Calculated properties

With r2SCANh, we obtain for Lu12Sb3AsO28 (space group C2/m) a calculated electronic band gap E_g with SOC included of 4.50 eV, a calculated density of 9.14 g/cc and an energy relative to competing phases of 7 meV atom⁻¹.
Calculations on Mg8Cd8OTe3Se12 (space group C2) with HSEsol yield a calculated electronic band gap E_g with SOC included of 1.70 eV, a calculated density of 4.73 g/cc and an energy relative to competing phases of 111 meV atom⁻¹.
Calculations on Mg16HfSn15P32 (space group I-4) with r2SCANh yield a calculated electronic band gap E_g with SOC included of 2.23 eV, a calculated density of 3.48 g/cc and an energy relative to competing phases of 21 meV atom⁻¹.
Calculations on Zr8NbV15O56 (space group R3) with HSE06 hybrid DFT yield a calculated electronic band gap E_g with SOC included of 4.05 eV.